[r2SCAN+rVV10] rhombohedral ZrP2Se6 in R3, 600 K: κ_ph = 1.1 W m-1 K-1, κ_lat without phonon-isotope scattering = 1.1 W m-1 K-1, lattice contribution to the thermal conductivity with 100 nm grains = 0.85 W m-1 K-1, phonon thermal diffusivity = 0.71 mm²/s, isochoric heat capacity per unit volume = 1.49 MJ/(m³ K), heat-capacity-weighted relative anharmonic linewidth (% of phonon frequency) = 3.5